DFT results

crystal & symmetry & functional & calculated band gap [eV] \\
\hline
HgBiSbF8 & Cm & HSE06 & 4.19 \\
Al3P2As & Imm2 & B1WC & 2.20 \\